Within PET-OMAD-S+D3(BJ) (machine-learned potential), K₂HgSiS₂Se₂ [C2, No. 5] is found to have a volume of 23.9 Å3/atom.
HfPdGe [F-43m, No. 216] was studied in GGA-PBEsol, where its heat of formation equals -0.77 eV atom⁻¹.
Within r2SCAN+SOC, HfPdAgAl [F-43m, No. 216] is found to have a heat of formation of -0.48 eV atom⁻¹.
In₄AsPSb₂ [Cm, No. 8] was studied in SevenNet-l3i5 (machine-learned potential), where its Hill shear modulus equals 18.28 GPa, its VRH Young's modulus equals 48.05 GPa, its highest zone-center phonon frequency of the computed cell equals 295.0 cm⁻¹, its alloy formation enthalpy from the Cm parent compounds In₂AsSb and In₂PSb equals -3.157 meV per atom, its Poisson's ratio from the Hill-averaged bulk and shear moduli equals 0.315 and its Vickers hardness predicted by an empirical model equals 2.760 GPa.
Within LDA (VWN), Co₆ZnGaSn₄ [P6/mmm, No. 191] is found to have a density of states within about 0.4 eV of the Fermi energy of 1.134 states/eV per atom, a spin polarization ratio near the Fermi energy of -41.47 % and a maximum local spin moment of 0.684 μ_B.
Within PET-MAD-S 1.6 (machine-learned potential), Ti4AlSiN2 [P-6m2] is found to have a frequency of the lowest Γ-point optical mode (negative values denote imaginary frequencies) of 117.4 cm⁻¹.
SrHfF₆ [Fm-3m, No. 225] (on the lattice of CaHfF6) was studied in r²SCAN (remark: without LO-TO splitting), where its top zone-centre optical mode equals 717 cm⁻¹.
Sr3SeO6 [R-3] was studied in GGA-PBEsol, where its static dielectric constant equals 15.2.
Within EV93, MgGa₂Se₄ [I-42m, No. 121] is found to have an average ε∞ of 5.877 and a mean long-wavelength refractive index of 2.424.
Within r²SCAN, AcKSe₂ [R-3m, No. 166] (-3% biaxial strain in the (0001) plane) is found to have a frequency of the lowest Γ-point optical mode (negative values denote imaginary frequencies) of 88.46 cm⁻¹, an average ε∞ of 4.557, a mean long-wavelength refractive index of 2.135 and a Δn (ne − no) of -0.222.
chalcopyrite AgGaTe₂ (-2.25% uniaxial strain along [110], other dimensions held) was studied in r²SCAN, where its E_strain equals 3.788 meV per atom and its stress along the uniaxial loading direction (positive for tension) equals -1.783 GPa.
Within DFT-LDA, Ag₂HgGeTe₄ [I-42m, No. 121] is found to have a frequency of the lowest Γ-point optical mode (negative values denote imaginary frequencies) of 24.73 cm⁻¹.
Na₂ZnSiSe₄ [I-4, No. 82] was studied in SCAN+rVV10, where its mh* (harmonic average over directions) equals 0.556 m0.
Within PET-MAD-S 1.6 (machine-learned potential), NbIrP [P-62m] (remark: without LO-TO splitting) is found to have a top zone-centre optical mode of 442 cm⁻¹.
Within r²SCAN, Mg₅ZnS₂Te₄ [P3m1, No. 156] (+1.2% biaxial strain in the (0001) plane) is found to have a frequency of the lowest Γ-point optical mode (negative values denote imaginary frequencies) of 25.45 cm⁻¹.
Within GGA-PBEsol, Rb₂MgSnSe₄ [I-4, No. 82] is found to have a static dielectric constant of 11.0.
Within SCAN0, Y₂ScInN₄ [P4mm, No. 99] (+2% biaxial strain in the (001) plane, other dimensions held) is found to have a computed lowest direct bandgap of 2.508 eV.
Within PET-OMat-S (machine-learned potential), Sc₄Au₃In [R-3m, No. 166] (remark: without LO-TO splitting) is found to have a top zone-centre optical mode of 208 cm⁻¹.
Within SG4, W3Si5Ge [C2] is found to have a heat of formation of -0.38 eV atom⁻¹.
Mg₂NbPd₃ [P4/mmm, No. 123] (+2% biaxial strain in the (100) plane, other dimensions held) was studied in HSE (remark: doubtful), where its E_strain equals 10.35 meV per atom.
Within optPBE-vdW, ordered Ge₀.₃₇₅Si₀.₆₂₅ [R3m, No. 160] (+1.6% uniaxial strain along [0001]) is found to have a volume of 22.0 Å3/atom.
Within optPBE-vdW, α-MgCl₂ (+3.6% shear strain between [1-100] and [11-20]) is found to have an E_strain of 2.431 meV per atom and a τ of 0.947 GPa.
Within PET-OMat-S (machine-learned potential), IrCo4 [I4/m] is found to have a C44 of 139.5 GPa, a Poisson's ratio from the Hill-averaged bulk and shear moduli of 0.212, an isotropic aggregate VP of 4.659 km/s, a polycrystalline transverse sound velocity of 2.816 km/s and a Debye temperature from elastic constants of 408.5 K.
Heusler Co₂FeSn was studied in r²SCAN, where its length of lattice vector a equals 5.962 Å, its crystal density equals 9.165 g/cm^3 and its mean distance to the closest neighbouring atom equals 2.582 Å.
ordered Hg₀.₅Zn₀.₅Se [Cm, No. 8] (at 4 GPa) was studied in MN12-SX, where its computed Eg equals 1.01 eV.
Within r²SCAN, ordered Ba₁.₂₅Sr₀.₇₅Au [Cm, No. 8] is found to have a density of states within about 0.4 eV of the Fermi energy of 0.828 states/eV per atom and a highest zone-center phonon frequency of the computed cell of 103.1 cm⁻¹.
Within HSE, Mo₄ZrN₄ [I4/m, No. 87] is found to have a heat of formation of -0.47 eV atom⁻¹.
Rh₂Bi₂SeS [P2₁, No. 4] was studied in GGA-PBEsol, where its bulk modulus equals 124 GPa.
Within HSE03, VRu₂Zn [P4/mmm, No. 123] (-1% uniaxial strain along [110]) is found to have a computed Eg of 0.00 eV.
Within PET-OMAD-S+D3(BJ) (machine-learned potential), ZrSn₂N₄ [R3m, No. 160] is found to have a heat of formation of -0.56 eV atom⁻¹.
Within HSE12s, Ga3In2As4Sb [Imm2] is found to have a computed lowest direct bandgap of 0.424 eV.
RbLiSnCl₆ [P312, No. 149] (at 2 GPa) was studied in r2SCAN+D3(BJ), where its static dielectric constant equals 5.5.